Calculated properties

compound; space group; theory; interband ε2 (0.5 eV); interband ε2 (0.75 eV); interband ε2 (1 eV); interband ε2 (1.25 eV); interband ε2 (1.5 eV); interband ε2 (2 eV)
CaCu2Zn2; I4/mmm, No. 139; DFT-r2SCAN; 132; 43; 26; 19; 17; 7.7
BaPdGaAl; R3m, No. 160; DFT-r2SCAN; 59; 32; 17; 12; 8.5; 6.5